Computed values

At the PBE level, the neutral Au self-interstitial in γ-brass Au₅Cd₈ (26-atom cell) (remark: doubtful) shows a near-Fermi-level density of states (DOS, window half-width ≈ 0.4 eV) of 0.234 states/eV per atom.

At the PBE level, N₂TiZr in R3̄m, No. 166 shows a near-Fermi-level density of states (DOS, window half-width ≈ 0.4 eV) of 0.391 states/eV per atom.

At the vdW-DF-cx level, Al₂InNi in P2/m, No. 10 shows a near-Fermi-level density of states (DOS, window half-width ≈ 0.4 eV) of 0.353 states/eV per atom and a mixing enthalpy with respect to R3̄m NiAl₃ and R3̄m NiIn₃ of 128.8 meV/atom.

According to LDA, Al₃As₄Ga in C2/m, No. 12 (under -1.2% of biaxial strain in the (11-20) plane) has a near-Fermi-level density of states (DOS, window half-width ≈ 0.4 eV) of 0.300 states/eV per atom.

At the r²SCAN+SOC level, Th2Sn3Bi3 in R-3m shows a near-Fermi-level density of states (DOS, window half-width ≈ 0.4 eV) of 0.584 states/eV per atom.

According to PBEsol, Ge substituting for Si (10-fold site) in Ta5Si3 in Fmmm (1 in 12) has a near-Fermi-level density of states (DOS, window half-width ≈ 0.4 eV) of 0.347 states/eV per atom.

According to LDA, Ge incorporated on the P sublattice (site 3 of 3) in AsNb₃P₃Ta in Cm, No. 8 (1 in 9) has a near-Fermi-level density of states (DOS, window half-width ≈ 0.4 eV) of 0.316 states/eV per atom.

At the LAK level, a neutral P interstitial in In3P2As in P-3m1 (24-atom cell) shows a near-Fermi-level density of states (DOS, window half-width ≈ 0.4 eV) of 0.217 states/eV per atom.

At the PBEsol level, a neutral Ba vacancy (site 2 of 3) in Ba2TaSnO6 in P4/mmm (40-atom cell) shows a near-Fermi-level density of states (DOS, window half-width ≈ 0.4 eV) of 0.112 states/eV per atom.

At the PBE level, Li₃SeTe₂Tl in P4/mmm, No. 123 shows a near-Fermi-level density of states (DOS, window half-width ≈ 0.4 eV) of 0.340 states/eV per atom.

At the r²SCAN level, Mo incorporated on the Fe sublattice in Al₃Co₄Fe in Im3̄m, No. 229 (1 in 4) shows a near-Fermi-level density of states (DOS, window half-width ≈ 0.4 eV) of 0.329 states/eV per atom, a DOS spin polarization near EF of 49.75 %, a net spin magnetization integrated over the cell of 18.03 μB and a largest local spin magnetic moment μ_spin of 2.905 μB.

At the LDA level, Hf4TiCN4 in Cm shows a near-Fermi-level density of states (DOS, window half-width ≈ 0.4 eV) of 0.293 states/eV per atom.